Calculated properties

baddeleyite (ZrO₂), (C_O–Ge_Zr) defect complex, -2 charge state, on the oxygen site with 4 zirconium neighbors between 2.15 and 2.27 Å; r2SCAN (remark: such values missed their lab check, which had only other elements); initial-state Zr 3d core-level binding energy shift relative to the pristine crystal for an atom 2.8 Å from the defect center: -0.98 eV; initial-state Zr 3d BE shift vs. pristine bulk (one atom at 2.9 Å from the defect center, lower-valued of 2 distinct environments there): -1.00 eV; initial-state Zr 3d core-level shift (CLS, binding-energy scale) from pristine bulk for one atom in the shell 2.9 Å from the defect center, higher in value of the shell's 2 site classes: -0.63 eV; initial-state Zr 3d BE shift vs. pristine bulk (one atom at 3.9 Å from the defect center, lower-valued of 2 distinct environments there): -0.57 eV; initial-state Zr 3d core-level shift (CLS, binding-energy scale) from pristine bulk for one atom in the shell 3.9 Å from the defect center, higher in value of the shell's 2 site classes: -0.50 eV